r²SCAN+rVV10 gives MoWS$_8$ [P1] (metal: Na) a reduction limit against Na of 2.15 V and a capacity for Na of the first step of reduction of 80 mAh/g.